{"compound": "AlP (F-43m) with O on 6.25% of the P sites (1.5×10²¹ cm⁻³)", "system": "periodic array of neutral dopants, at the undoped r2SCAN lattice, site symmetry 3m, no spin-orbit coupling", "method": "LAK on r²SCAN geometries", "remark": "not checked against measurements", "fraction of the conduction band edge state on oxygen [%]": 1.7, "spin splitting at the bottom of the conduction band (E_minority − E_majority) [eV]": -0.117}